When Zn₂CdMgTe₄ (space group R3m, no. 160) is calculated with r2SCAN+D4, the calculated smallest direct gap is 1.597 eV.
We ran r2SCAN on Pb₄S₂SeTe (space group I4̄m2, no. 119) (pressure: 1.5 GPa) and found that its calculated smallest direct gap is 0.327 eV.
We ran WC on TlLiCl₂ (space group Cmcm, no. 63) (-3% equibiaxial strain in (010)) and found that its calculated smallest direct gap is 3.562 eV.
We ran r2SCAN0 on ordered Mg₀.₇₅Hg₀.₂₅Se (space group P4̄3m, no. 215) and found that its calculated smallest direct gap is 3.181 eV.